First-principles data

Formula & Symmetry & System & Functional & Remark & Result \\
\hline
the gas-phase dissociative electron attachment e⁻ + AsHF2 → AsHF + F⁻ & - & - & PBE0-D3(BJ)//ωB97X-D3(BJ) & not checked against measurements & thermochemical threshold at 0 K 1.27 eV \\
bare monoclinic HfO2(-111) & - & F atom (in C5HF6O2; bonded to C; F-C 1.33 Å; one of 2 alike) of reacted hexafluoroacetylacetone (enol) (split into C5HF6O2 (on Hf) and H (on O)), coverage 0.76 per nm² & r2SCAN ΔSCF on r2SCAN+rVV10 geometries & its lab check passed, but had no case like this; other products may be lower & F 1s BE (vs. E$_{vac}$ of the adsorbate-free surface, one-point calibration to experiment) 694.05 eV \\
gas-phase reaction Sn(iPr)(NMe2)3 + H2O → Sn(NMe2)3(OH) + C3H8 & - & - & transition-state theory on CCSD(T)//PBE0-D3(BJ) & not checked against measurements; the barrier from the reactants' complex may be much higher & log10(k′/s⁻¹), with k′ the pseudo-first-order rate constant at 100 Pa co-reactant and 200 °C -14.1; log10(k′/s⁻¹), with k′ the pseudo-first-order rate constant at 100 Pa co-reactant and 300 °C -11.2; log10(k′/s⁻¹), with k′ the pseudo-first-order rate constant at 100 Pa co-reactant and 400 °C -9.1 \\
C & Fd-3m, #227 & Ga on a lattice site (Ga$_\text{C}$), net spin moment: 2 μB for charge +1, 1 μB for charge 0 & r2SCAN & the carrier changes its orbital on the way; one charge would lose its carrier to a band; from an extrapolated curve; such barriers missed their lab check, and real ones can be far lower & classical hole trapping barrier from configuration-coordinate potential energy curves, defect charge 0 before capture 0.08 eV \\
the gas-phase reaction HfCl3(SMe) → HfCl3 + SMe & - & - & a collision-limit estimate on ωB97M(2)//PBE0-D3(BJ) & not checked against measurements & common logarithm of an upper bound on the high-pressure-limit rate constant in s⁻¹ at 200 °C -23.1; common logarithm of an upper bound on the high-pressure-limit rate constant in s⁻¹ at 300 °C -15.9; common logarithm of an upper bound on the high-pressure-limit rate constant in s⁻¹ at 400 °C -10.8 \\
substitutional La on the Zr site in the TiN(111)/orthorhombic Hf$_{0.5}$Zr$_{0.5}$O$_{2}$/TiN(111) stack with 5.6 extra O atoms per nm² & - & defect density 6.3×10¹³ cm⁻², site with O coordination number 7 in orthorhombic-phase Hf$_{0.5}$Zr$_{0.5}$O$_{2}$, 5.2 Å from the outer plane of the electrode at interface 1 & r2SCAN & one site in one model & Bader electron transfer from the defect to the electrode -0.40; net Bader charge of the La atom 2.08 e; minimum bond length at the La atom (La–O bond) 2.31 angstrom \\
the gas-phase dissociative ionization e⁻ + Rh(PF3) → Rh + PF3⁺ + 2 e⁻ & - & - & B2GP-PLYP-D3(BJ)//ωB97X-D3(BJ) & not checked against measurements; a ground state's spin is unsure; an atom's spin-orbit lowering may be too small & thermochemical threshold at 0 K 13.64 eV \\
a-In–Ga–Zn–O with cation ratio In:Ga:Zn = 3:1:1 & - & O atom (bonded to 1 In, 1 Ga and 1 Zn; 2.63 Å from the defect) at an O vacancy (charge 0; the missing O was bonded to 1 In and 2 Ga; nearest metals Ga at 1.6 Å, In at 1.7 Å, Ga at 2.4 Å, Zn at 2.6 Å and In at 3.4 Å) & r2SCAN & not checked against measurements; a learned potential made the glass; with the core hole its sign may differ & initial-state oxygen 1s core-electron binding energy minus its mean value in the film without defects -0.10 eV; initial-state oxygen 1s core-electron binding energy minus that of the same atom without the defect 0.20 eV \\